[HSE06] β-Si3N4 in P63/m, As on Si's site, in its lowest form at each charge (remark: not checked against measurements): lowest principal value of the elastic dipole (positive if it expands the crystal) (charge -3, Fermi level at the valence band top) = 9.3 eV, middle principal value of the elastic dipole (positive if it expands the crystal) (charge -3, Fermi level at the valence band top) = 15.6 eV, highest principal value of the elastic dipole (positive if it expands the crystal) (charge -3, Fermi level at the valence band top) = 20.0 eV
[DD-r2SCAN] wurtzite AlN in P6₃mc, point defect Ir_Al, lowest-energy configuration for each charge state (remark: not checked against measurements): lowest principal value of the elastic dipole (positive if it expands the crystal) (charge +1, Fermi level at the valence band top) = 2.6 eV, middle principal value of the elastic dipole (positive if it expands the crystal) (charge +1, Fermi level at the valence band top) = 5.5 eV, highest principal value of the elastic dipole (positive if it expands the crystal) (charge +1, Fermi level at the valence band top) = 9.3 eV